When Ti2Fe2RhPtGa2 (#115) is calculated with r2SCAN, the N(EF) with SOC is 0.27 per eV per atom.
When TiPt4In (Cmcm) is calculated with r2SCAN, the N(EF) with SOC is 0.43 per eV per atom.
When Y4MgAg2Au (#166) is calculated with r2SCAN, the N(EF) with SOC is 0.72 per eV per atom.
When ScAuGe (P-62m) is calculated with r2SCAN, the N(EF) with SOC is 0.17 per eV per atom.